Formula & Method & Remark & ΔE_seg (reference: most stable solute site in bulk Cu, negative = segregation favored) [eV] \\
\hline
Zn diffusion along the Σ5 (001) twist GB in fcc Cu & DFT (PBEsol) & the same calculation in r2SCAN missed its lab check & -0.13 \\